First-principles data

Crystal & Space group & System & Method & Result \\
\hline
In2GeSiO7 & Cm & Sn substituting for In, 1 in 6 & WC & calculated widest gap near the Fermi level 2.001 eV; calculated gap between filled and empty levels 0.000 eV \\
tetragonal BaCu$_{2}$O$_{2}$ & I4$_{1}$/amd, #141 & Cs replacing Ba (CsBa), site fraction 1/6 & r²SCAN0 & calculated widest gap near the Fermi level 1.750 eV; calculated gap between filled and empty levels 1.552 eV; net spin moment of the cell 1 μB; largest spin moment on one atom 0.231 μB \\